{"formula": "Nb-La-O glass (cation ratio Nb:La = 71:29)", "xc": "r2SCAN+rVV10", "remark": "a learned potential made the glass", "harmonic heat capacity at 100 K [kJ/(kg K)]": 0.189, "harmonic heat capacity at 150 K [kJ/(kg K)]": 0.277, "harmonic heat capacity at 200 K [kJ/(kg K)]": 0.343, "harmonic heat capacity at 250 K [kJ/(kg K)]": 0.392, "harmonic heat capacity at room temperature [kJ/(kg K)]": 0.429, "harmonic heat capacity at 400 K [kJ/(kg K)]": 0.476}
{"formula": "amorphous Y43Zr43Hf14 oxide", "xc": "r2SCAN+rVV10", "remark": "a learned potential made the glass", "harmonic heat capacity at 100 K [kJ/(kg K)]": 0.168, "harmonic heat capacity at 150 K [kJ/(kg K)]": 0.259, "harmonic heat capacity at 200 K [kJ/(kg K)]": 0.329, "harmonic heat capacity at 250 K [kJ/(kg K)]": 0.378, "harmonic heat capacity at room temperature [kJ/(kg K)]": 0.413, "harmonic heat capacity at 400 K [kJ/(kg K)]": 0.456}
{"formula": "amorphous Fe55B20Co20Y5", "xc": "r²SCAN", "remark": "a learned potential made the glass", "harmonic heat capacity at 100 K [kJ/(kg K)]": 0.228, "harmonic heat capacity at 150 K [kJ/(kg K)]": 0.322, "harmonic heat capacity at 200 K [kJ/(kg K)]": 0.379, "harmonic heat capacity at 250 K [kJ/(kg K)]": 0.414, "harmonic heat capacity at room temperature [kJ/(kg K)]": 0.437, "harmonic heat capacity at 400 K [kJ/(kg K)]": 0.463}
{"formula": "amorphous Sb50As11Se39", "xc": "r2SCAN+rVV10", "remark": "a learned potential made the glass", "harmonic heat capacity at 100 K [kJ/(kg K)]": 0.194, "harmonic heat capacity at 150 K [kJ/(kg K)]": 0.221, "harmonic heat capacity at 200 K [kJ/(kg K)]": 0.233, "harmonic heat capacity at 250 K [kJ/(kg K)]": 0.238, "harmonic heat capacity at room temperature [kJ/(kg K)]": 0.242, "harmonic heat capacity at 400 K [kJ/(kg K)]": 0.245}
{"formula": "Ba-Ti-Te-O glass (cation ratio Ba:Ti:Te = 34:7:59)", "xc": "r2SCAN+rVV10", "remark": "a learned potential made the glass", "harmonic heat capacity at 500 K [kJ/(kg K)]": 0.398, "harmonic heat capacity at 600 K [kJ/(kg K)]": 0.409}
{"formula": "HZO glass (Hf:Zr = 62:38)", "xc": "r2SCAN+rVV10", "remark": "a learned potential made the glass", "harmonic heat capacity at 500 K [kJ/(kg K)]": 0.377, "harmonic heat capacity at 600 K [kJ/(kg K)]": 0.390}
{"formula": "amorphous Al62Hf24Mg14 oxide", "xc": "r2SCAN+rVV10", "remark": "a learned potential made the glass", "harmonic heat capacity at 500 K [kJ/(kg K)]": 0.619, "harmonic heat capacity at 600 K [kJ/(kg K)]": 0.648}
{"formula": "In-Hf-O glass (cation ratio In:Hf = 72:28)", "xc": "r2SCAN+rVV10", "remark": "a learned potential made the glass", "harmonic heat capacity at 500 K [kJ/(kg K)]": 0.377, "harmonic heat capacity at 600 K [kJ/(kg K)]": 0.387}
{"formula": "amorphous Ni50Si32Co18", "xc": "r²SCAN", "remark": "a learned potential made the glass; some cells are partly ordered", "harmonic heat capacity at 100 K [kJ/(kg K)]": 0.242, "harmonic heat capacity at 150 K [kJ/(kg K)]": 0.341, "harmonic heat capacity at 200 K [kJ/(kg K)]": 0.398, "harmonic heat capacity at 250 K [kJ/(kg K)]": 0.432, "harmonic heat capacity at room temperature [kJ/(kg K)]": 0.453, "harmonic heat capacity at 400 K [kJ/(kg K)]": 0.476}
{"formula": "C-Si-H-O glass (24 at.% Si, 19 at.% H and 5 at.% O, balance C, 2.405 g/cc)", "xc": "r2SCAN+rVV10", "remark": "a learned potential made the glass", "harmonic heat capacity at 500 K [kJ/(kg K)]": 1.18, "harmonic heat capacity at 600 K [kJ/(kg K)]": 1.30}
{"formula": "amorphous Si50Al40Ge10 oxide", "xc": "r2SCAN+rVV10", "remark": "a learned potential made the glass", "harmonic heat capacity at 500 K [kJ/(kg K)]": 0.924, "harmonic heat capacity at 600 K [kJ/(kg K)]": 0.980}
{"formula": "Ga-Sn-In-Zn-O glass (cation ratio Ga:Sn:In:Zn = 29:28:22:21)", "xc": "r2SCAN+rVV10", "remark": "a learned potential made the glass", "harmonic heat capacity at 100 K [kJ/(kg K)]": 0.181, "harmonic heat capacity at 150 K [kJ/(kg K)]": 0.266, "harmonic heat capacity at 200 K [kJ/(kg K)]": 0.331, "harmonic heat capacity at 250 K [kJ/(kg K)]": 0.379, "harmonic heat capacity at room temperature [kJ/(kg K)]": 0.414, "harmonic heat capacity at 400 K [kJ/(kg K)]": 0.459}
{"formula": "Se-As glass (49 at.% As, balance Se)", "xc": "r2SCAN+rVV10", "remark": "a learned potential made the glass", "harmonic heat capacity at 500 K [kJ/(kg K)]": 0.318, "harmonic heat capacity at 600 K [kJ/(kg K)]": 0.320}
{"formula": "(Ti0.68Zr0.32)O2 glass", "xc": "r2SCAN+rVV10", "remark": "a learned potential made the glass", "harmonic heat capacity at 500 K [kJ/(kg K)]": 0.703, "harmonic heat capacity at 600 K [kJ/(kg K)]": 0.729}
{"formula": "Si-Al-O glass (cation ratio Si:Al = 54:46)", "xc": "r2SCAN+rVV10", "remark": "a learned potential made the glass", "harmonic heat capacity at 500 K [kJ/(kg K)]": 0.990, "harmonic heat capacity at 600 K [kJ/(kg K)]": 1.05}
{"formula": "Co-Ta glass (16 at.% Ta, balance Co)", "xc": "r²SCAN", "remark": "a learned potential made the glass; some cells are partly ordered", "harmonic heat capacity at 500 K [kJ/(kg K)]": 0.309, "harmonic heat capacity at 600 K [kJ/(kg K)]": 0.312}